Computed values

Q: What does r2SCAN+rVV10 give for the (001) surface of In2GeTe in I-42d?
A: The E<sub>surf</sub> is 0.7 J/m².

Q: What does r2SCAN+rVV10 give for a (1 1 0) slab of SiC<sub>6</sub>As<sub>2</sub>H<sub>18</sub>Cl<sub>4</sub> in P2<sub>1</sub>/c?
A: The E<sub>surf</sub> is 0.1 J/m².